Simulation summary

## Si0.5Ge0.5(100)-(2×1), with one Cl on each dimer atom, etch step (*Ge)2(*GeCl)SiCl + Cl2(g) → (*Ge)(*GeCl)SiCl2 + *GeCl (Cl2 breaking the Si-Ge back bond), at the Si that starts bonded to Cl at 2.04, Ge at 2.38, Ge at 2.39 and Ge at 2.46 Å, whose 2.39 Å bond breaks, 1.22 nm² cell
r2SCAN+rVV10 results
remark: one random arrangement of the alloy
r(Si–Cl) (newly formed bond, product): 2.05 Å
r(Ge–Cl) (newly formed bond, product): 2.25 Å

## α-quartz SiO$_2$(0001) carrying 9.7 F per nm², etch step (*O)2SiF2 + Cl2(g) → (*O)SiClF2 + *OCl (Cl2 breaking the Si-O back bond), 1.44 nm² surface cell
r2SCAN+rVV10 results
length of the Si–Cl bond formed in the reaction, in the product geometry: 2.02 Å
length of the O–Cl bond formed in the reaction, in the product geometry: 1.69 Å

## amorphous Si$_2$N$_2$O with surface concentrations [NH$_2$] = 1.7 nm⁻², [OH] = 3.4 nm⁻² and [NH] = 3.4 nm⁻², etch step (*NH)2(*O)SiF + HCl(g) → (*NH)2SiClF + *OH (HCl breaking the Si-O back bond), at the Si initially coordinated to one F (1.59 Å), one O (1.64 Å) and two N (1.69, 1.71 Å), cleavage of its 1.64 Å bond, 1.18 nm² surface cell
r2SCAN+rVV10 results
remark: its edge-sharing tetrahedra may be unusually reactive; one patch of a glass that a learned potential made; one site of one small amorphous model; the surface is metastable, as it has a lower form
r(Si–Cl) (newly formed bond, product): 2.04 Å
r(O–H) (newly formed bond, product): 0.97 Å